At the r²SCAN molecular dynamics level, the recoil ejection of GeF from the surface of initially clean Ge(100)-p(2×2) (asymmetric dimers) with 1.6 F/nm² added (single trajectory, recoil energy 5.713 eV, whole GeF group kicked along the outward surface normal, 3 Ge–Ge bonds to the surface, group's Ge atom 1.68 Å below the topmost atom, 1.28 nm² cell, 0 K) shows a change in GeF height from 0 to 176.94 fs of 3.53 Å and a change in GeF height from 0 to 225.97 fs of 4.02 Å.